Calculated properties

PdNi (P-3m1) by DFT (PBEsol) -> average volume per atom 13 Å³/atom
SrInVO4 (I4mm), at 5 GPa by WC (remark: doubtful: the cells may be in different spin or electronic states, so their differences needn't come from the stated change) -> density of states N(E) averaged over approximately EF ± 0.2 eV 0.325 states/eV per atom
CdI2, sheet, -3% biaxial strain in its plane by PBEsol+D3 -> lowest zone-centre optic mode frequency (negative when imaginary) 57.32 1/cm
Pd3TaTi2Ge3 (Amm2), -1.5% biaxial strain in the (100) plane by DFT (PBE) -> density of states N(E) averaged over approximately EF ± 0.2 eV 0.513 states/eV per atom, strain energy per atom 5.387 meV/atom, average of the two in-plane principal stresses (tension taken as positive) -3.688 GPa
MgLi7 (P-6m2), +0.8% biaxial strain in the (0001) plane by r2SCAN meta-GGA (remark: doubtful: the k-mesh, or the interpolation on it, may be too coarse) -> strain energy per atom 0.378 meV/atom, average of the two in-plane principal stresses (tension taken as positive) 0.278 GPa
ReSSe, sheet by DFT-LDA (remark: doubtful) -> workfunction 4.5 eV
L12 Pt3Sn (Pm-3m), -1.5% biaxial strain in the (110) plane by PET-OMAD-S (machine-learned potential) (remark: without LO-TO splitting) -> maximum zone-center phonon frequency (no LO-TO splitting) 180 1/cm
osbornite (TiN), +1.5% uniaxial strain along [001] by GFN1-xTB (tight binding) -> lowest zone-centre optic mode frequency (negative when imaginary) 246.4 1/cm